First-principles data

r2SCAN on r2SCAN+rVV10 geometries predicts that a C atom (bonded to H, N and C; one of 2 alike) of intact adsorbed pyridine on clean Si0.5Ge0.5(100)-p(2×2) with buckled dimers (coverage 0.82 per nm²) (remark: one random arrangement of the alloy) has a Bader atomic charge q(C) in the electronic ground state of 0.53 e.
r2SCAN-D4//PBE0-D3(BJ) gives the gas-phase reaction Al(CH3CH(CH2)CH3)I2 → Al(CH3)I2 + CH3CHCH2 (remark: the same calculation in ωB97M-V missed its lab check on main-group barriers) a ΔH‡ at 298 K for one step of 131.6 kJ mol⁻¹.
r2SCAN meta-GGA gives wurtzite-type AlN with yttrium on 25% of the cation sites, segregated to every second (0001) plane (stress-free, Al36Y12N48 cell, single domain) (remark: the same calculation in r2SCAN+rVV10 missed its lab check) a piezoelectric tensor component d33 of 7.9 pm/V, a piezoelectric tensor component d31 of -3.5 pm/V, a piezoelectric tensor component d15 of -7.5 pm/V and a film piezoelectric modulus d33,f under substrate clamping, along c of 5.02 pm/V.
RPBE//rev-vdW-DF2 predicts that the reaction (EtCp)* → cyclo[C(CHCH3)CHCHCHCH]* + H* on Al/Co-terminated CoAl(110) (remark: not checked against measurements) has a ΔrE for separately adsorbed species of -0.24 eV.
r2SCAN+rVV10 gives zinc blende GaN with Mg on 4.17% of the cation sites and Zr on 4.17% of the cation sites (stress-free, one quasi-random Ga44Mg2Zr2N48 cell) a Ga effective coordination number of 4.0, a mean interatomic distance from Ga to its bonded neighbors of 1.948 Å, a Zr effective coordination number of 4.0, a mean interatomic distance from Zr to its bonded neighbors of 2.054 Å, a Mg effective coordination number of 4.0 and a mean interatomic distance from Mg to its bonded neighbors of 2.037 Å.
optB88-vdW//r2SCAN+rVV10 gives the reaction Ru(tmm)(CO)3 → Ru(tmm)(CO)2* + CO (Ru(tmm)(CO)3 = tricarbonyl(trimethylenemethane)ruthenium) at a full inhibitor layer of butanoic acid (bound by nPrCOOH + OH* → C4H7O2* + H2O; 3.4 per nm²) on amorphous SiO2 with 4.1×10¹⁴ OH/cm² (1.45 nm² cell) (remark: not checked against measurements; an unconfirmed saddle; one patch of a glass that a learned potential made; the slab has a lower form) a ΔE‡ relative to the separated reactants of 1.00 eV, an activation barrier relative to the adsorbed state of 1.94 eV and a ΔETS, inhibited minus uninhibited surface, each at its best site of 0.30 eV.
ωB97M-V/C-PCM//B3LYP-D4 gives the aqueous cleavage of the Si-C bond of Si(CH2SiH3)2(OH)-CH2SiH3 (a cluster model of SiC or SiCO) by HF (3 further explicit waters, etchant at 1 mol/L, dissociative path) (remark: this method missed its lab check) a ΔG‡(25 °C, largest rise from reactants or any earlier minimum) of 154.6 kJ mol⁻¹ and a base-10 logarithm of the per-bond Eyring rate in s⁻¹ at 25 °C and an etchant concentration of 1 mol L⁻¹ of -14.3.
HSE06-D3(BJ)//r2SCAN+rVV10 predicts that a neutral In atom on Ga's site in clean GaN(0001)-2×2 with Ga adatoms, strained by +3.0% in its plane (1.11 nm² cell) (remark: r2SCAN+rVV10 missed its lab check) has a segregation energy from the fifth atomic layer to an adatom's place (negative if favourable) of -0.93 eV, a segregation energy from the fifth atomic layer to the top atomic layer (a site that bears an adatom) (negative if favourable) of -0.68 eV, a segregation energy from the fifth atomic layer to the top atomic layer (a threefold site) (negative if favourable) of -0.36 eV and a segregation energy E_seg in the third atomic layer relative to the fifth (negative if favourable) of 0.05 eV.
HSE06 ΔSCF on r2SCAN+rVV10 geometries gives a surface Hf atom (bonded to 6 O, and to O of the adsorbate; 1.8 Å below the adsorbate-free surface's top heavy atom) beside intact adsorbed acetic acid on hydroxylated (-111) surface of monoclinic HfO2 with 2.3 terminal and 2.3 bridging OH groups per nm² (coverage 0.76 per nm²) (remark: its lab check passed, but had no case like this; at best metastable, as a reacted form is lower; less sure for a transition metal in a compound) a Hf 4f7/2 binding energy shift relative to the substrate peak of 0.22 eV.
PBEsol ΔSCF on r2SCAN+rVV10 geometries predicts that a Nb atom (in Cl3Nb; bonded to 3 Cl, and to 2 Ru and 2 Al of the surface) of reacted NbCl5 (split into Cl3Nb (on Al and Ru) and 2 × Cl (on Al and Ru)) on clean RuAl(110) slab (coverage 1.00 per nm²) (remark: its lab check passed, but had no case like this; its calibration, in a metal, may not carry over; other products may be lower; less sure for a transition metal in a compound) has a Nb 3d5/2 core-level binding energy relative to EF (calibrated against one experimental peak) of 204.30 eV.
RPBE gives Cu(100)-supported Ru2 cluster (unreacted with the surface) (remark: the same calculation in r2SCAN+rVV10 missed its lab check) an energy of the heaped or upright form less the flat-lying form of 1.86 eV.
optB88-vdW//rev-vdW-DF2 predicts that CH2NC* decomposition to CH2* + CN* on an Ni-terminated δ-Ni2Si(100) slab with axes labelled so that b < a < c (remark: the same calculation in rev-vdW-DF2 missed its lab check) has a reaction barrier measured from the adsorbed reactant of 0.79 eV.